DFT results

- low-density a-InGaZnO4 model with ρ = 4.75 g·cm⁻³, O atom (bonded to 3 Ga and 1 Zn at 1.93 to 2.10 Å), defect-free, quenched sample 2: LAK on r²SCAN geometries (remark: such values missed their lab check; a learned potential made the glass; the sign means little, as η is near 1) electric quadrupole coupling constant C_Q of the O-17 nucleus -1.49 MHz